Computed values

According to r²SCAN, Mn₃HgS₂Se₂ (R3m) (remark: not the ground state) has a magnetic moment of 1.88 μB/atom.
According to HSE, cubic Laves phase NdIr₂ has a magnetic moment of 1.05 μB/atom. Experimentally, it has a saturation moment per atom of 0.49 μB (cubic Laves).
At the LDA level, NiCu (P-6m2) (on the lattice of PdCu) shows a magnetic moment of 0.10 μB/atom.
At the r²SCAN level, WCoIr (Imm2) shows a magnetic moment of 0.45 μB/atom.
According to r²SCAN, CoPdNi₂ (R3m) (+1.2% biaxial strain in the (0001) plane) has a magnetic moment of 0.93 μB/atom.
At the EV93 level, Ca₄Pt₂FeNiN₂ (I4/mmm) (+0.8% biaxial strain in the (001) plane) shows a magnetic moment of 0.19 μB/atom.
At the GGA-PBEsol level, Ag₂CuRu (I4̄m2) shows a magnetic moment of 0.29 μB/atom.
According to GGA-PBEsol, FeNi₂Te₃ (R3̄c) has a magnetic moment of 0.08 μB/atom.
According to r²SCAN, PtPdCoNi3 (R3m) has a magnetic moment of 0.80 μB/atom.
At the r²SCAN level, LiTlMoF6 (P312) shows a magnetic moment of 0.22 μB/atom.
At the LDA level, CsCl-type CoSi (Pm-3m) shows a magnetic moment of 0.09 μB/atom.
According to r²SCAN+rVV10, Ni2Co3Pd (P-6m2) (-1% biaxial strain in the (11-20) plane) has a magnetic moment of 1.25 μB/atom.